Computed values

C22H24S4 (P-1)
functional: LDA
calculated smallest direct gap: 1.584 eV

Ti2N2S (Cmc21), under uniaxial strain of +1% in the [001] direction
functional: PBEsol
lowest optical phonon at the zone centre (negative if imaginary): 63.70 cm⁻¹
mean electronic relative permittivity: 8.015
long-wavelength refractive index (mean over directions): 2.831

Ta5W3 (Im-3m)
functional: PBEsol
density of states within about 0.2 eV of the Fermi level: 0.913 states/eV per atom

BSb (P42/mnm), strained +3.6% in shear between [110] and [001]
functional: SOGGA11-X
calculated smallest direct gap: 2.913 eV

MgZrO3 (P4mm)
functional: HSE06
calculated band gap: 3.73 eV

BaEu2Cu6Al3 (C2/m), (010)-plane biaxial strain: +1.2%
functional: r2SCAN
density of states within about 0.4 eV of the Fermi level: 1.250 states/eV per atom
spin polarisation near the Fermi level: 63.32 %
largest spin moment on one atom: 6.530 μB

NbMo2C2 (R-3m)
functional: SevenNet-l3i5 (machine-learned potential)
lowest optical phonon at the zone centre (negative if imaginary): 112.9 cm⁻¹

Ti7Nb6 (R-3m)
functional: r2SCAN
density: 6.312 g/cm³
mean distance to the nearest neighbour: 2.729 Å
lattice constant a: 5.278 Å
lattice constant c: 29.20 Å
mean distance from the Nb site to its 12 nearest neighbours: 2.898 Å